Computed values

Task: estimate the r2SCAN+rVV10 result for the etch step (*O)3Si(OH) + H2O(g) + H2O(g) → (*O)2Si(OH)2 + *OH + H2O(g) (H2O breaking the Si-O back bond, with a second H2O as the proton's relay) on amorphous SiO2 with 4.1 OH per nm² (at the Si that starts bonded to O at 1.60, O at 1.63, O at 1.64 and O at 1.64 Å, whose 1.64 Å bond breaks, 1.45 nm² cell) (remark: one patch of a glass that a learned potential made; one site of one small amorphous model; the surface is metastable, as it has a lower form).
Answer: ΔE_ZPE, adsorbed reactant to TS -0.04 eV, zero-point vibrational energy (ZPVE) contribution to the transition state energy relative to isolated reactants 0.16 eV, zero-point vibrational energy (ZPVE) correction to the coadsorption energy of the two unreacted molecules 0.19 eV and ZPE contribution to the overall reaction energy (reactants and products both separated) 0.10 eV